Compound, Space group, Functional, Remark, Highest Γ-point phonon frequency [1/cm]
B4InP5, "Imm2, no. 44", SevenNet-0 (machine-learned potential), without LO-TO splitting, 646